- BeCdO2 in I-42d, (110) surface, 9.8 Å film: DFT-HSE06 electron affinity 3.58 eV
- Cu$_{3}$Nb$_{2}$O$_{8}$ in P-1, (001) surface plane, 11.5 Å thin film: DFT-HSE06 (remark: not the ground state) electron affinity 5.66 eV
- Cu$_{2}$CdIn$_{2}$Se$_{5}$ in Cm, (010) surface plane, 4.1 Å thin film: HSE12 electron affinity 3.60 eV
- strontium hydride iodide (SrHI) in P4/nmm, isolated sheet, 2L: r2SCAN+D3(BJ)-ATM electron affinity 2.39 eV
- Pb$_{3}$SeTe$_{2}$ in Pmmn, (100) surface plane, 8.9 Å thin film: DFT-PBEsol electron affinity 3.92 eV
- Cd$_{3}$SSe$_{2}$ in Cc, (010) surface plane, 6.4 Å thin film: DFT-HSE06 electron affinity 3.81 eV
- ordered Sn$_{0.5}$Ge$_{0.25}$Si$_{0.25}$ in P2$_{1}$/m, (010) surface plane, 8.6 Å slab, dangling bonds saturated with H: WC electron affinity 3.42 eV
- NaIn$_{2}$I$_{3}$ in Immm, (001) surface plane, 21.5 Å thin film: DFT-HSE06 electron affinity 3.04 eV